DFT results

At the GGA-PBEsol level, simple cubic Sn shows a N(E) within ~0.4 eV of EF of 0.582 states/eV per atom.

At the r²SCAN+rVV10 level, Hf₆CN₅ [P3̄m1] shows a N(E) within ~0.4 eV of EF of 0.264 states/eV per atom.

At the r2SCAN meta-GGA level, ordered Ni₂Ge₀.₇₅Si₀.₂₅ [Pmm2] (ε_[010] = -1.5%, uniaxial) shows a N(E) within ~0.4 eV of EF of 0.530 states/eV per atom, an E(ε) − E(0) of 2.285 meV atom⁻¹ and a σ (uniaxial, tension positive) of -4.384 GPa.

At the r²SCAN+rVV10 level, Al3O4 [Imma] shows a N(E) within ~0.4 eV of EF of 0.172 states/eV per atom.